First-principles data

r²SCAN predicts that the Cu interstitial paired with a Mg atom occupying a Hf lattice site in monoclinic hafnium oxide (charge -1) has a Bader effective charge of an individual Hf atom at a distance of 4.2 Å from the defect center of 2.65 e.